Computed values

Ag6 Au5 Cu1 (Immm, #71)
functional: r²SCAN
imaginary part of the interband dielectric function at 3 eV: 6.6
imaginary part of the interband dielectric function at 5 eV: 4.5

W3Co3N (Fd-3m)
functional: r²SCAN
W–N nearest-neighbor distance: 2.11 Å
shortest Co–Co distance: 2.36 Å